Simulation summary

formula; case; theory; bond length O-C [Å]; height above the adsorbate-free surface's top heavy atom [Å]
bare GaN(10-10); O atom (bonded to C) of intact adsorbed CO, coverage 1.01 per nm²; r²SCAN+rVV10; 1.19; 2.3